Calculated properties

According to HSE06, the Nb2CN (11-20) surface (space group P3m1, no. 156) (slab thickness = 6.2 Å) (remark: doubtful: it includes the strain energy of another functional's geometry) has a surface energy of 2.66 J/m².

At the r2SCAN level, the Al9TaTi2 (1 0 0) surface (space group C2/m, no. 12) (slab thickness = 20.5 Å) shows a surface energy of 1.67 J/m².

According to r2SCAN, the (11-20) surface of TiAuAl (space group P-6m2) (10.9 Å film) has a surface energy of 1.79 J/m².

According to PBEsol, the Zr2N (0 0 1) surface (space group I4_1/amd, no. 141) (slab thickness = 7.1 Å) has a surface energy of 1.91 J/m².